Calculated properties

## thermal ALD of NbSi<sub>2</sub> on its own Si-terminated (10-12) face with Nb(N(CH<sub>3</sub>)<sub>2</sub>)5 in the first half-cycle and SiH<sub>2</sub>Cl<sub>2</sub> in the second, doses: 10 Pa for 2 s then 100 Pa for 10 s, with 5 s purges
a mean-field microkinetic model on rev-vdW-DF2 (worse than guessing on published processes) results
remark: this model missed its lab check; growth from the precursor alone may be false; the model has no sink for the precursor's carbon, so any that stays limits growth; some by-products' volatility is assumed; whether it grows is reversed if a metal atom can join or leave the film with one halogen; saturation is unsure, as dense layers rebuild the surface; no growth of NbSi2, with solid Si3N4 favoured; that may be false, as this functional puts deposition too far uphill
net Nb gain per ALD cycle at a substrate temperature of 300 °C: 0.017 atoms/nm²
net Si gain per ALD cycle at a substrate temperature of 300 °C: 0.034 atoms/nm²

## atomic O adsorbed on bare Ni(111), coverage 1.20 per nm²
vdW-DF2 results
remark: the same calculation in r2SCAN+rVV10 missed its lab check
adsorption energy (negative if bound): -5.07 eV
E<sub>ads</sub> (vs. ½ O<sub>2</sub>): -2.38 eV

## a free-standing (001) film of 6 cation layers cut from polar orthorhombic (Pca21) ZrO2, polar axis c, bare, faces named by its polarization as cut
r2SCAN+rVV10 results
remark: not checked against measurements; the film left that phase as it relaxed, and what it became depends on the search
mean bond length of oxygen with 2 cation neighbours on the negatively polarised face: 2.03 angstrom
average Bader charge of O bonded to 2 cations at the negative polar face: -1.27 e
mean bond length of oxygen with 3 cation neighbours on the negatively polarised face: 2.10 angstrom
average Bader charge of O bonded to 3 cations at the negative polar face: -1.33 e

## amorphous SiO<sub>2</sub> with 4.1 OH/nm², band of the torsion of OH bonded to Si (the lower in wavenumber of 2 such; one mode per cell) at the reacting site after the step O-H* + HfCl4 → O-HfCl3* + HCl, slab model with a cell area of 1.5 nm²
DFT (PBEsol) results
remark: not checked against measurements; one small patch, and a learned potential made the glass; the product may have lower forms; less sure, as it couples to atoms that were held
absolute IR intensity A per cell (E-field perpendicular to the surface): 0.4 km/mol

## clean Cu(111) surface, phenol adsorbed, 0.88 nm² periodic slab model
r2SCAN+rVV10 results
molecular adsorption energy, E(surface + molecule) − E(surface) − E(molecule): -0.96 eV

## GaAs, vacancy on the Ga sublattice (V<sub>Ga</sub>), N↑ − N↓ equivalent to 2 μB at q = -1 and 1 μB at q = -2
DD-r2SCAN results
double acceptor level (-1/-2) above E<sub>v</sub>: 0.52 eV
double acceptor level (-1/-2) below E<sub>c</sub>: 0.82 eV

## clean Si(100)-p(2×2) with asymmetric dimers, etch step SF4(g) → F (on 1 Si) + SF3 (on 1 Si) (SF4 breaking its S-F bond), lateral cell size: 1.18 nm²
r2SCAN+rVV10 results
remark: its k-points omit Γ, so the gap may be too wide
HOMO level of the slab before the etch step (E<sub>vac</sub> = 0): -5.35 eV
E<sub>LUMO</sub> (slab, before reaction, vs. vacuum): -4.90 eV

## adsorbate-free β-Si<sub>3</sub>N<sub>4</sub>(0001), S atom (bonded to H and C, and to Si of the surface) of intact adsorbed EtSH, θ = 0.67 nm⁻²
HSE06 ΔSCF on r2SCAN+rVV10 geometries results
remark: not checked against measurements; the surface is metastable, as it has a lower form; at best metastable, as a reacted form is lower
S 2p3/2 core-electron binding energy shift (ΔCEBE) relative to S bonded to H and C in the free ethanethiol molecule: 1.18 eV